Formula	Space group	Theory	Remark	net magnetization [μB per atom]
RbAu3P6	P2/m	DFT (r2SCAN)	-	0.00
Ta3O4	P-1	DFT (r2SCAN)	-	0.00
KY(SO4)2	R32	hybrid DFT (HSE06)	-	0.00
RuIr2S4	C2/m	DFT (r2SCAN)	the magnetic order is undecided	0.00
HoCoBS	P4/nmm	DFT (PBE)	4f moments left out	0.00
Np2P	P-3m1	DFT (PBE)	-	0.00
Tl2CuMnFeTe4	P4222	r2SCAN+rVV10	-	0.00
CoMoCl5	C2/m	DFT (PBE)	-	0.00
Ti2NiOs	Fm-3m	DFT (r2SCAN)	-	0.00
CsScO2	C2/c	DFT (r2SCAN)	-	0.00
Mn2FeH6	Fm-3m	DFT (r2SCAN)	-	0.00
BiScV2O8	I-4m2	r2SCAN+rVV10	-	0.00
BiTaO3S	P2_1/m	DFT (PBE)	-	0.00
HgI2	Cmc21	rev-vdW-DF2	-	0.00
BaGe2 (barium digermanide)	P4_332	DFT (PBE)	-	0.00
K2OsI6	P2_1/c	r2SCAN+rVV10	-	0.00